First-principles data

## Mo2Zn (P-3m1)
HSE06 hybrid DFT results
DOS near EF (about ±0.2 eV): 0.246 states/eV per atom
⟨vF⟩: 6.664 10⁵ m/s
VRH shear modulus G: 82.76 GPa
aggregate Young's modulus Y (VRH): 220.3 GPa
c11: 373.0 GPa
c12: 171.1 GPa

## hexagonal Cu₂Ni₃La (P6/mmm, #191), (0001) biaxial strain, ε = +1.2%
HSE06 hybrid DFT results
DOS near EF (about ±0.2 eV): 0.314 states/eV per atom
strain energy: 3.067 meV/atom
avg. in-plane stress (+ = tension): 2.697 GPa

## tetragonal NiPdFe (I4mm, #107)
HSE06 hybrid DFT results
DOS near EF (about ±0.2 eV): 0.499 states/eV per atom
spin polarization ratio near the Fermi energy: -58.11 %
c11: 58.62 GPa
c12: 161.2 GPa
c13: 114.4 GPa
c33: 197.2 GPa

## HfAuCoZn (F-43m)
r2SCAN meta-GGA results
remark: not the ground state
DOS near EF (about ±0.2 eV): 0.284 states/eV per atom
⟨vF⟩: 5.620 10⁵ m/s
spin polarization ratio near the Fermi energy: 42.00 %
largest on-site spin moment: 1.774 μ_B

## hexagonal Zn₂RuGe (P6₃/mmc, #194)
DFT-LDA results
DOS near EF (about ±0.2 eV): 0.491 states/eV per atom

## tetragonal CuRu₂Mo (P4/mmm, #123)
DFT (PBEsol) results
DOS near EF (about ±0.2 eV): 0.706 states/eV per atom
⟨vF⟩: 3.318 10⁵ m/s
VRH shear modulus G: 78.05 GPa
aggregate Young's modulus Y (VRH): 214.0 GPa
isotropically averaged Drude plasma energy: 4.353 eV
in-plane Drude plasma frequency: 4.815 eV

## orthorhombic PtScMg (Cmcm, #63), -4.5% (001) biaxial strain, out-of-plane dimension fixed
DFT (PBEsol) results
DOS near EF (about ±0.2 eV): 0.605 states/eV per atom
strain energy: 66.28 meV/atom
avg. in-plane stress (+ = tension): -14.32 GPa

## orthorhombic Ga₂InZnLa (Imm2, #44)
HSE06 hybrid DFT results
DOS near EF (about ±0.2 eV): 0.192 states/eV per atom

## hexagonal Ti₄C₂SbAs (P-6m2, #187)
DFT (PBEsol) results
DOS near EF (about ±0.2 eV): 0.536 states/eV per atom
VRH shear modulus G: 93.68 GPa
aggregate Young's modulus Y (VRH): 236.4 GPa
c11: 262.9 GPa
c12: 123.9 GPa
c13: 105.1 GPa

## Hf2S (P63/mmc), +2.4% biaxial strain in the (10-10) plane
DFT (PBEsol) results
remark: doubtful
DOS near EF (about ±0.2 eV): 0.533 states/eV per atom

## hexagonal Zn₃Pt₂Sc (P6/mmm, #191)
HSEsol results
DOS near EF (about ±0.2 eV): 0.429 states/eV per atom

## orthorhombic AlGa₂AuIr₂Ti₃ (Amm2, #38)
DFT-LDA results
DOS near EF (about ±0.2 eV): 0.459 states/eV per atom

## GaAs (P63/mmc)
r2SCAN meta-GGA results
DOS near EF (about ±0.2 eV): 0.387 states/eV per atom
⟨vF⟩: 8.110 10⁵ m/s
energy relative to zinc blende: 454.8 meV/atom

## orthorhombic Pb₄GeSn₃ (Amm2, #38), (010) biaxial strain, ε = -1.6%
HSE06 hybrid DFT results
DOS near EF (about ±0.2 eV): 0.108 states/eV per atom
strain energy: 4.261 meV/atom
avg. in-plane stress (+ = tension): -1.192 GPa

## cubic AuPdRb₂F₆ (Fm-3m, #225)
r²SCAN+rVV10 results
remark: doubtful: a missing or small moment may come from starting with too little spin, or none
DOS near EF (about ±0.2 eV): 0.308 states/eV per atom

## trigonal Zr₂Lu₃N₄ (P-3m1, #164)
OFR2 results
DOS near EF (about ±0.2 eV): 0.380 states/eV per atom

## trigonal VNbTa₄C₃ (P3m1, #156)
r²SCAN+SOC results
remark: doubtful: the k-mesh, or the interpolation on it, may be too coarse
DOS near EF (about ±0.2 eV): 0.268 states/eV per atom

## hexagonal ZnAg₅ (P-6m2, #187)
r2SCAN meta-GGA results
DOS near EF (about ±0.2 eV): 0.279 states/eV per atom
isotropically averaged Drude plasma energy: 8.623 eV
in-plane Drude plasma frequency: 8.602 eV
ωp ∥ c: 8.665 eV
bulk resistivity × MFP, directional mean: 9.233 10⁻¹⁶ Ω m²
bulk resistivity × MFP, basal plane: 8.952 10⁻¹⁶ Ω m²

## V2AlO (P63/mmc)
WC results
DOS near EF (about ±0.2 eV): 0.749 states/eV per atom

## tetragonal NiRh₂YB (P4/mmm, #123)
DFT (PBEsol) results
DOS near EF (about ±0.2 eV): 0.066 states/eV per atom
VRH shear modulus G: 86.02 GPa
aggregate Young's modulus Y (VRH): 224.4 GPa
c11: 361.9 GPa
c12: 121.0 GPa
c13: 107.8 GPa

## hexagonal Ni₂Nd₂GeSi (P-6m2, #187)
r2SCAN meta-GGA results
DOS near EF (about ±0.2 eV): 0.983 states/eV per atom
spin polarization ratio near the Fermi energy: -14.52 %
largest on-site spin moment: 3.131 μ_B

## tetragonal IrW₂Ta₂ (I4/mmm, #139)
r²SCAN+rVV10 results
DOS near EF (about ±0.2 eV): 0.718 states/eV per atom

## Y3PdAl3Si2 (P-62m)
HSEsol results
DOS near EF (about ±0.2 eV): 0.320 states/eV per atom

## tetragonal Ir₂NbHfCa (I-4m2, #119)
LDA (VWN) results
DOS near EF (about ±0.2 eV): 0.573 states/eV per atom

## tetragonal CdSrO₂ (P4/mmm, #123)
WC results
DOS near EF (about ±0.2 eV): 0.108 states/eV per atom

## trigonal Ge₃Si₂C (P3m1, #156), (11-20) biaxial strain, ε = +2.4%
SG4 results
DOS near EF (about ±0.2 eV): 0.115 states/eV per atom
strain energy: 12.71 meV/atom
avg. in-plane stress (+ = tension): 4.618 GPa

## tetragonal CdPd₂Ti (P4/mmm, #123), in the unit cell of TiPd₂In
vdW-DF-cx results
DOS near EF (about ±0.2 eV): 0.925 states/eV per atom
⟨vF⟩: 2.900 10⁵ m/s

## SrCaPt2Ga (Imm2)
rev-vdW-DF2 results
DOS near EF (about ±0.2 eV): 0.403 states/eV per atom

## trigonal Ti₂ZrS₂Se₄ (P3m1, #156)
MS2 results
DOS near EF (about ±0.2 eV): 0.117 states/eV per atom

## NiCr (Pmma)
BEEF-vdW results
DOS near EF (about ±0.2 eV): 1.152 states/eV per atom
⟨vF⟩: 2.081 10⁵ m/s

## hexagonal VSnTe₄ (P-6m2, #187)
TASK results
DOS near EF (about ±0.2 eV): 0.424 states/eV per atom
spin polarization ratio near the Fermi energy: 15.92 %
largest on-site spin moment: 1.677 μ_B

## Al4LaY (F-43m)
DFT-LDA results
DOS near EF (about ±0.2 eV): 0.671 states/eV per atom